Computed values

formula; symmetry; system; functional; result
Mg2NiS4; Imma, no. 74; -; PBEsol; average DOS within approximately ±0.4 eV of the Fermi level 0.475 states/eV per atom
Ni3PdPt4Pb4; I4mm, no. 107; (100) biaxial strain, ε = -3%; PBEsol; "average DOS within approximately ±0.4 eV of the Fermi level 0.699 states/eV per atom; E(ε) − E(0) 12.46 meV/atom; avg. in-plane stress (+ = tension) -4.385 GPa"
ordered Ba0.5Sr0.5AgP0.5Sb0.5; Imm2, no. 44; constrained to the BaSrAg2AsSb lattice; PBEsol; average DOS within approximately ±0.4 eV of the Fermi level 0.161 states/eV per atom
SrCa3Pt2Pd; R3m, no. 160; R3m ordered phase, 25% dissimilar pairs; HSE06; average DOS within approximately ±0.4 eV of the Fermi level 0.273 states/eV per atom